Calculated properties

* tetragonal Ru2VIn in P4/mmm: r²SCAN lowest antisite pair formation energy 0.81 eV
* tetragonal Nb8Re in I4/mmm: r²SCAN ρ 9.76 g cm⁻³, E_compound − E_competing phases 11 meV/atom, cohesive energy of the solid 6.65 eV per atom, DOS at the Fermi level 1.14 per eV per atom